We ran HSE06 on r2SCAN geometries on a Zn atom (neighbours O at 1.94, 1.95 and 2.01 Å; H at 1.61 Å; nearest metal Zn at 2.93 Å; 1.61 Å from the defect) at interstitial H (charge -1; as H on metal; nearest metals Zn at 1.6 Å, Ga at 1.7 Å, Ga at 3.1 Å, Zn at 3.2 Å and Zn at 3.4 Å) in amorphous GaZnO_x (Ga/Zn = 1/5) (remark: such values missed their lab check; a learned potential made the glass; usually not the lowest form at this charge) and found that its ⁶⁷Zn NQCC (C_Q) is -10.4 MHz and its asymmetry parameter η of the electric field gradient tensor is 0.25.
When the N_O–Al_Ge center in α-quartz germanium oxide (charge +1, spin 1/2, about C1 symmetry) is calculated with HSE06, the summed spin population Σρ(Al) is 0.00 electrons, the summed spin population Σρ(Ge) is 0.01 electrons, the summed spin population Σρ(N) is 0.67 electrons and the summed spin population Σρ(O) is 0.33 electrons.
When Sn-doped InGaZnO₄ (R3m, 25% of Zn sites substituted, 3.1×10²¹ cm⁻³) (crystal with Ga and Zn in separate layers, periodic array of neutral dopants, at the undoped r2SCAN lattice, site symmetry m, no spin-orbit coupling) is calculated with r2SCAN (remark: not checked against measurements; the host is distorted throughout the cell; another form is close in energy, and other methods may prefer it), the valence band edge shift due to doping (lowest split component) is -0.680 eV, the spectral weight w of the lowest-lying state split from the VB edge is 9 %, the energy shift upon doping of the second-lowest component of the split valence band maximum is -0.394 eV, the share of the valence-band-edge spectral weight in the second-lowest split level is 29 %, the doping-induced shift of the third-lowest split valence band edge level is -0.238 eV and the third-lowest split VB-edge level spectral weight is 24 %.
We ran r2SCAN+rVV10 on the reaction H2O(g) → O(surface) + H2(g) on O-covered buckled-dimer Si₀.₅Ge₀.₅(100)-p(2×2) (6.5 O per nm², starting from the bare surface) (1.23 nm² cell) (remark: this method missed its lab check on metals; a rebuilt layer, which a real surface needn't reach; one random arrangement of the alloy) and found that its average ΔE of reaction over the coverage range from zero to the present coverage is -1.70 eV.